Computed values

Ge4SeS3 (No. 2), point defect Ir_{Ge}, ordered alloy, 2i site coordinated by 2 S and 1 Se, mean distance 2.48 Å by r²SCAN+rVV10 with HSE06 band edges → highest stable charge 1 e, lowest stable charge -3 e
the aqueous cleavage of the Si-N bond of Si(CH3)2(NH2)-NHSiH3 (a cluster model of SiCN) by HF with H3PO4, 3 further explicit waters, etchant at 1 mol/L, its parts already together, associative path by ωB97M-V/C-PCM//B3LYP-D4 (remark: this method missed its lab check) → Gibbs energy of the reactant complex relative to the separated reactants (25 °C) -14.2 kJ/mol, Gibbs energy of the first transition state relative to the separated reactants (Si-F forms and H transfer, 25 °C) 17.3 kJ/mol, Gibbs energy of the first intermediate relative to the separated reactants (adduct, 25 °C) -11.3 kJ/mol, Gibbs energy of the second intermediate relative to the separated reactants (adduct, 25 °C) -27.8 kJ/mol, Gibbs energy of the product complex relative to the separated reactants (25 °C) -40.9 kJ/mol
Ru(0001), with a quarter layer of O in hcp hollows (2×2), surface O atom (bonded to 2 Ru, and to Si of the adsorbate; 0.5 Å above the adsorbate-free surface's top heavy atom) beside intact adsorbed SiF2, coverage 0.99 per nm² by RPBE ΔSCF on r²SCAN+rVV10 geometries (remark: its lab check passed, but had no case like this; a bond of the surface opens) → core-level O 1s binding energy (from the Fermi level, calibrated to one measured line) 530.07 eV
Si (Fd-3m), interstitial H at the 90° Shockley partial, Burgers vector 1/6⟨112⟩, line along ⟨110⟩, glide plane (111), core structure: glide set, with the single-period reconstruction, one defect per 15.4 Å of line by DFT (r2SCAN) (remark: this method missed its lab check; the clean core has a lower form, which was corrected for) → binding energy to the dislocation (positive if they attract, Fermi level at mid-gap, charge 0 at the core and +1 in the bulk) 0.71 eV, binding energy to the dislocation (positive if they attract, charge +1) 0.47 eV, binding energy to the dislocation (positive if they attract, charge 0) 0.93 eV, binding energy to the dislocation (positive if they attract, charge -1) 0.98 eV
OH,H-passivated GaAs(110) (1 OH per outermost Ga, 1 H per outermost As), recoil ejection of Ga(OH) from the surface, individual trajectory after a 6.641 eV surface-normal kick toward the vacuum on Ga(OH) as a whole, linked to the slab by 3 Ga–As bonds, its Ga located 1.94 Å below the uppermost atom, 1.35 nm² cell at 0 K by r²SCAN molecular dynamics (remark: may be off, as the trajectory didn't conserve energy well) → magnetic moment within the Ga(OH)'s atomic spheres (at 167.8 fs) 0.00 μB, magnetic moment within the Ga(OH)'s atomic spheres (at 232.3 fs) 0.00 μB
substitutionally Cl-doped w-CdS (P6₃mc), Cl_S at 2.78% site fraction of the S sublattice, 5.5×10²⁰ cm⁻³, periodically repeated neutral impurity, at the pure host's r2SCAN+rVV10 lattice constants, SOC not included by DFT (r2SCAN) (remark: not checked against measurements) → dopant scattering potential for electrons (rms matrix element times cell volume, between states 0.47 Å⁻¹ apart and 0.85 eV from the band edge) 59 eV Å³
low-cristobalite SiO2(101) (single-silanol coverage: 4.9 nm⁻²), band of the symmetric Mo-Cl stretch of Cl bonded to Mo (mixed with the skeletal bend at Mo bonded to two Cl, N and two O; one mode per cell) at the reacting site after the step O-MoOCl3* + NH3 → O-MoOCl2(NH2)* + HCl (earlier: MoOCl4 binds at O-H and loses Cl as HCl), cell covering 1.6 square nanometres by r²SCAN+rVV10 (remark: not checked against measurements; the product may have lower forms; less sure, as it couples to atoms that were held) → infrared intensity (per cell, field normal to the surface) 0.2 km/mol
TaN (P-62m), In migration by the vacancy mechanism, on Ta's site, paired with a vacancy of Ta by RPBE on r²SCAN geometries (remark: not checked against measurements; may not be converged with the cell's size) → solute-vacancy binding energy (positive if they attract) -0.25 eV